DFT results

amorphous InGaZnO4, Mo_In, mean over sites
functional: HSE06
remark: this method failed its lab check; a learned potential made the glass
trap level E_t − E_v (3+/2+): 1.88 eV
trap depth E_c − E_t (3+/2+): 0.81 eV

ordered AgGa0.5Al0.5Se2 in I-4, no. 82, v_Al
functional: HSE06
trap level E_t − E_v (0/−): 0.69 eV
trap depth E_c − E_t (0/−): 1.19 eV
trap level E_t − E_v (−/2−): 1.22 eV
trap depth E_c − E_t (−/2−): 0.66 eV

Zn2VN3 in Cmc2_1, no. 36, vanadium antisite on the Zn site
functional: DD-RSH-CAM
remark: further charges may be stable
trap level E_t − E_v (3+/2+): 0.54 eV
trap depth E_c − E_t (3+/2+): 2.22 eV
trap depth E_c − E_t (+/0): 0.56 eV

zinc-blende indium monoarsenide, Sr_In
functional: HSE06
trap level E_t − E_v (0/−): 0.33 eV
trap depth E_c − E_t (0/−): 0.09 eV

zinc-blende GeSi in F-43m, Ag on Ge's site
functional: HSE06
trap level E_t − E_v (−/2−): 0.94 eV
trap depth E_c − E_t (−/2−): 0.16 eV

Cu2ZnSnSeS3 in P1, Mn on Sn's site
functional: r2SCAN with HSE06 band edges
remark: further charges may be stable
trap level E_t − E_v (0/−): 0.70 eV
trap depth E_c − E_t (0/−): 0.46 eV

chalcopyrite silver aluminium diselenide, Mn_Al
functional: r2SCAN with HSE06 band edges
remark: further charges may be stable
trap level E_t − E_v (0/−): 0.83 eV
trap depth E_c − E_t (0/−): 1.48 eV

LuBiO3 in C2/c, Bi vacancy
functional: HSE06
trap level E_t − E_v (+/0): 1.09 eV

Cu2InBSe4 in I-4, no. 82, Sn_In
functional: HSE06
trap level E_t − E_v (+/0): 1.15 eV
trap depth E_c − E_t (+/0): 0.57 eV
trap level E_t − E_v (0/−): 1.43 eV
trap depth E_c − E_t (0/−): 0.28 eV

divanadium pentoxide in Cmcm, no. 63, Mo_V
functional: r2SCAN+rVV10 with HSE06 band edges
remark: further charges may be stable
trap level E_t − E_v (+/0): 2.85 eV
trap depth E_c − E_t (+/0): 0.85 eV

copper zinc tin sulphide in I-42m, no. 121, Al_Sn
functional: HSE06
trap level E_t − E_v (0/−): 0.07 eV
trap depth E_c − E_t (0/−): 1.08 eV

Sr2NbN3 in C2/c, no. 15, v_Nb
functional: r2SCAN with HSE06 band edges
remark: further charges may be stable
trap level E_t − E_v (−/3−): 2.75 eV
trap depth E_c − E_t (−/3−): 0.61 eV
trap level E_t − E_v (3−/5−): 3.01 eV
trap depth E_c − E_t (3−/5−): 0.35 eV